Computed values

Q: What does r2SCAN+rVV10 give for one Ne atom in glassy Si₄O₅N₂ (closest guest–host pair Ne···O at 2.38 Å, in one cell's bottleneck, bounded by a ring of 6 Si, 3 N and 3 O and centred 2.05 Å from the nearest atom of the glass without the guest) (remark: a learned potential made the glass; the top is approximate, as no saddle converged)?
A: The diffusion jump length λ is 5.4 Å, the maximum net displacement of a glass atom in the jump over the barrier is 0.2 Å, the ΔE‡ for that one hop from the shallower to the deeper site (coarser settings) is 0.44 eV and the diffusion barrier of that individual hop from its more stable site, with coarser settings is 0.54 eV.